DFT results

HSE06 gives a neutral Zr-on-Bi antisite (site 2 of 2) in CaBi2ZrO6 [R3] (30-atom cell) a mean outward shift of the defect site's first shell of neighbours of -0.342 Å and a largest shift of a host atom of 0.723 Å.